Simulation summary

Crystal	Space group	Case	Method	Remark	Result
tetragonal Pt2NdSiGe	I4mm	[001]–[100] shear strain: +3.6%	DFT-PBEsol	doubtful: the average over energy may be far from the value at the Fermi level itself, and can even change the other way	electronic DOS in a window of about ±0.2 eV centered on the Fermi energy 1.570 states/eV per atom
V4InAlC2	P-6m2	at 9 GPa	WC	-	electronic DOS in a window of about ±0.2 eV centered on the Fermi energy 0.590 states/eV per atom
cubic ZnCu4Zr	F-43m	-	hybrid DFT (HSE06)	-	electronic DOS in a window of about ±0.2 eV centered on the Fermi energy 0.185 states/eV per atom; Hill shear modulus 60.74 GPa; VRH Young's modulus 157.5 GPa; elastic modulus C11 190.3 GPa; elastic modulus C12 98.45 GPa; elastic modulus C44 73.26 GPa
tetragonal PdAu3	I4/mmm	-	MS1	-	electronic DOS in a window of about ±0.2 eV centered on the Fermi energy 0.325 states/eV per atom; avg. Fermi velocity vF 9.309 10⁵ m/s
orthorhombic Cu2Ag2EuLaGe4	C222	-	hybrid DFT (HSE06)	-	electronic DOS in a window of about ±0.2 eV centered on the Fermi energy 0.233 states/eV per atom; spin polarization around the Fermi energy 4.97 %; largest on-site spin moment 6.934 μB
rhombohedral ordered Sn0.5Ge0.25Si0.25	R-3m	+1.2% (11-20) biaxial strain	DFT (r2SCAN)	-	electronic DOS in a window of about ±0.2 eV centered on the Fermi energy 0.120 states/eV per atom; mean in-plane stress (negative in compression) 1.297 GPa
cubic HgIr7	Fm-3m	-	BLYP	-	electronic DOS in a window of about ±0.2 eV centered on the Fermi energy 1.042 states/eV per atom
rhombohedral Ni2SSe2	R-3m	under 6 GPa pressure	DFT-PBEsol	-	electronic DOS in a window of about ±0.2 eV centered on the Fermi energy 0.583 states/eV per atom